1. BaAg2Te2 (space group P-1): r²SCAN+rVV10 gap slope with pressure 40.4 meV/GPa, calculated gap slope with log volume -1.48 eV, calculated least direct gap slope with log volume -1.48 eV, hydrostatic bulk modulus 36.6 GPa
2. GaVO4 (space group Pnc2): DFT-r2SCAN gap slope with pressure 1.8 meV/GPa, calculated gap slope with log volume -0.35 eV, calculated least direct gap slope with log volume -0.63 eV, hydrostatic bulk modulus 198 GPa
3. BaSr4S5 (space group Immm): r²SCAN+rVV10 gap slope with pressure -38.8 meV/GPa, calculated gap slope with log volume 2.03 eV, calculated least direct gap slope with log volume 2.15 eV, hydrostatic bulk modulus 52.4 GPa
4. Fe5O8 (space group C2/m): r²SCAN+U gap slope with pressure 17.5 meV/GPa, calculated gap slope with log volume -2.46 eV, calculated least direct gap slope with log volume -1.95 eV, log moment slope with log volume 0.15, hydrostatic bulk modulus 141 GPa
5. BaSeF (space group C2/m): r²SCAN+rVV10 gap slope with pressure 2.7 meV/GPa, calculated gap slope with log volume -0.12 eV, calculated least direct gap slope with log volume -0.01 eV, hydrostatic bulk modulus 46.3 GPa
6. SrInF5 (space group C2/c): DFT-r2SCAN gap slope with pressure 65.6 meV/GPa, calculated gap slope with log volume -4.32 eV, calculated least direct gap slope with log volume -4.32 eV, hydrostatic bulk modulus 65.8 GPa
7. zinc-blende cadmium monosulfide (space group F-43m): DFT-r2SCAN gap slope with pressure 38.0 meV/GPa, calculated gap slope with log volume -2.30 eV, calculated least direct gap slope with log volume -2.30 eV, hydrostatic bulk modulus 60.5 GPa; vs experiment: CdS (P63mc): pressure slope of the gap = 45 meV/GPa (direct); CdS (hexagonal, P63mc): bulk modulus = 59 GPa (293 K, polycrystal average from single-crystal data)
8. Ag2MnF8 (space group C2/m): r²SCAN+U gap slope with pressure -28.4 meV/GPa, calculated gap slope with log volume 1.21 eV, calculated least direct gap slope with log volume 1.18 eV, log moment slope with log volume 0.16, hydrostatic bulk modulus 42.6 GPa
9. KBiW2O8 (space group C2/c): DFT-r2SCAN gap slope with pressure -54.6 meV/GPa, calculated gap slope with log volume 4.79 eV, calculated least direct gap slope with log volume 4.36 eV, hydrostatic bulk modulus 87.9 GPa
10. WSiO5 (space group C2/c): DFT-r2SCAN gap slope with pressure 17.8 meV/GPa, calculated gap slope with log volume -0.86 eV, calculated least direct gap slope with log volume -0.86 eV, hydrostatic bulk modulus 48.5 GPa
11. Ba2CuO2I (space group P21/m): r²SCAN+rVV10 gap slope with pressure -28.8 meV/GPa, calculated gap slope with log volume 0.92 eV, calculated least direct gap slope with log volume 0.96 eV, hydrostatic bulk modulus 32.0 GPa
12. zinc indium selenide (ZnIn2Se4) (space group I-4): r²SCAN+rVV10 gap slope with pressure 20.1 meV/GPa, calculated gap slope with log volume -0.77 eV, calculated least direct gap slope with log volume -0.77 eV, hydrostatic bulk modulus 38.5 GPa
13. C5H5NO3SZn (space group P21/c): r²SCAN+rVV10 gap slope with pressure -50.9 meV/GPa, calculated gap slope with log volume 0.64 eV, calculated least direct gap slope with log volume 1.10 eV, hydrostatic bulk modulus 12.6 GPa
14. ilmenite-type zinc metatitanate (space group R-3): DFT-r2SCAN gap slope with pressure 2.2 meV/GPa, calculated gap slope with log volume -0.43 eV, calculated least direct gap slope with log volume -0.45 eV, hydrostatic bulk modulus 191 GPa
15. Ca2ScTaO6 (space group P21/c): DFT-r2SCAN gap slope with pressure 10.9 meV/GPa, calculated gap slope with log volume -1.84 eV, calculated least direct gap slope with log volume -1.84 eV, hydrostatic bulk modulus 169 GPa
16. Ba2ZnF8 (space group C2/m): DFT-r2SCAN gap slope with pressure -10.1 meV/GPa, calculated gap slope with log volume 0.45 eV, calculated least direct gap slope with log volume 0.32 eV, log moment slope with log volume -0.02, hydrostatic bulk modulus 44.0 GPa
17. C30H24MnN4O8 (space group P-1): r²SCAN+rVV10 gap slope with pressure -142 meV/GPa, calculated gap slope with log volume 1.91 eV, calculated least direct gap slope with log volume 1.91 eV, log moment slope with log volume -0.01, hydrostatic bulk modulus 13.4 GPa
18. Li4Ca(BO3)2 (space group Pnnm): DFT-r2SCAN gap slope with pressure 60.5 meV/GPa, calculated gap slope with log volume -5.19 eV, calculated least direct gap slope with log volume -5.36 eV, hydrostatic bulk modulus 85.8 GPa
19. SrZnO2 (space group P3121): DFT-r2SCAN gap slope with pressure 37.4 meV/GPa, calculated gap slope with log volume -3.81 eV, calculated least direct gap slope with log volume -3.78 eV, hydrostatic bulk modulus 102 GPa
20. apatite-type Cd5(PO4)3Cl: DFT-r2SCAN gap slope with pressure 69.7 meV/GPa, calculated gap slope with log volume -6.69 eV, calculated least direct gap slope with log volume -6.69 eV, hydrostatic bulk modulus 95.9 GPa
21. BaMg2Zr2O7 (space group I4/mmm): DFT-r2SCAN gap slope with pressure 14.5 meV/GPa, calculated gap slope with log volume -2.25 eV, calculated least direct gap slope with log volume -1.33 eV, hydrostatic bulk modulus 155 GPa
22. NaPr(SeO4)2 (space group P-1): DFT-r2SCAN (remark: 4f levels left out) gap slope with pressure 15.8 meV/GPa, calculated gap slope with log volume -0.85 eV, calculated least direct gap slope with log volume -2.27 eV, hydrostatic bulk modulus 53.9 GPa
23. CaSn(H2PO2)6 (space group R-3): r²SCAN+rVV10 gap slope with pressure -42.8 meV/GPa, calculated gap slope with log volume 0.70 eV, calculated least direct gap slope with log volume 0.34 eV, hydrostatic bulk modulus 16.2 GPa
24. K2Na4Fe2O5 (space group P42/mnm): r²SCAN+U gap slope with pressure 51.1 meV/GPa, calculated gap slope with log volume -2.39 eV, calculated least direct gap slope with log volume -2.44 eV, log moment slope with log volume 0.10, hydrostatic bulk modulus 46.8 GPa